formula, space group, functional, remark, formation energy [eV per atom]
Hf3Zr4Sc5Co2Bi4, Amm2, r2SCAN+rVV10, -, -0.39
Au3Ag, I4/mmm, mBEEF, doubtful: it includes the strain energy of another functional's geometry, -0.05
CdHg3S2Se2, Amm2, DFT-PBEsol, -, -0.31
La6As2SbP3, C2/m, MACE-MPA-0 (machine-learned potential), -, -1.52
Mg2Ge2SbAs2P, C2, PET-OMAD-S (machine-learned potential), -, -0.19
Zr2Ru3NiGe3, Amm2, DFT-r2SCAN, -, -0.53
Mg3Y3AuCu2, P-62m, DFT-PBEsol, -, -0.35
Y4ZnGa3, Imm2, r2SCAN+SOC, doubtful: it includes the strain energy of another functional's geometry, -0.67
PdNiP, P4/nmm, DFT (LDA), doubtful: it includes the strain energy of another functional's geometry, -0.53
GaAl2PSb2, Cm, DFT-PBEsol, -, -0.22
Ba2SeH2, P-3m1, BLYP, -, -1.37
VPd5, Cmmm, DFT-r2SCAN, -, -0.23
Ag2GeS2Te, Imm2, SG4, doubtful: it includes the strain energy of another functional's geometry, -0.11
FeCoRh2As4, Cc, optPBE-vdW, doubtful: it includes the strain energy of another functional's geometry, -0.27
HfZr5C4, C2/m, DFT-PBEsol, -, -0.79
Mo3Ti2S5Se5, Cm, DFT-HSE06, doubtful: it includes the strain energy of another functional's geometry, -0.89